When an O vacancy near the interface of SiO2 with the polar basal-plane faces of 4H-SiC, model 4 (5.1 Å into the amorphous SiO2 from interface 1, the Si face, (0001), of 4H-SiC against SiO2, total charge 0, reaction: Si-Si + a free H atom → Si• + H-Si, or a bridge of H) is calculated with r²SCAN+rVV10 + transition-state theory with a kT/h prefactor (remark: one path at one site in one model; may include a change elsewhere in the stack; not checked against measurements), the log10 of the zero-point-corrected reverse rate per second (at 125 °C) is -14.3 and the log10 of the zero-point-corrected reverse rate per second (at 400 °C) is -3.0.